Simulation summary

Mg3HfNi4 [P4/mmm], (110) surface, 8.7 Å film by HISS => work function 3.91 eV
AgZnGa [I4mm], indium substituting for zinc (In_Zn), 1/9 substitution by SOGGA11 => density of states within about 0.4 eV of the Fermi level 0.252 states/eV per atom
HfZr₃Cr₂Mn₆ [R3m] by r2SCAN (remark: doubtful: it includes the strain energy of another functional's geometry) => energy of mixing from Zr2CrMn3 and Hf2CrMn3 in the R-3m structure 1.220 meV/atom
RuRh₂Pt₆ [C2/m], (010) slab, 7.7-Å-thick slab by HSE03 => density of states within about 0.2 eV of the Fermi level 1.100 states/eV per atom
Sc5PtAu4 [P4/mmm], (101) surface, 6.6 Å film by HSE06 (remark: doubtful: it includes the strain energy of another functional's geometry) => surface energy 1.47 J/m²
NdAl2Ge2 [P-3m1], (11-20) surface, 4.2 Å film by PBEsol => mean distance to the nearest neighbour 2.627 Å, distance between the film's outermost nuclei 2.529 Å, shortest distance between two atoms 2.534 Å
CuSn₂ [Fm3̄m], (111) slab, 11.1-Å-thick slab by HSE06 => work function 4.16 eV
Ti2Mo3 [R-3m], (11-20) surface, 6.6 Å film by PBEsol => calculated band gap 0.00 eV